Within PBEsol on r²SCAN+rVV10 geometries, a vacuum-separated HfO$_{2}$ (001) slab containing 6 cation layers and constructed from the monoclinic structure (space group P21/c) (bare 2×1 supercell of 53 Å² with 1 Zr substituting for Hf, dopants in the surface cation layer) (remark: not checked against measurements) is found to have a solution energy (taking up monoclinic ZrO2 and giving off monoclinic HfO2) of -0.154 eV per Zr and a change on doping in the vacuum-level step (face near the dopants minus far face) of -0.07 eV.